Calculations on the (10-12) surface plane of AlB2-type ScB2 (P6/mmm) with r2SCAN yield a work function of 3.9 eV. Experiment gives ScB2 (P6/mmm) a work function of 2.9 eV (Richardson constant 4.6, thermionic emission).

Calculations on the (001) surface plane of LaB2C2 (P4/mbm) with r2SCAN yield a work function of 2.5 eV.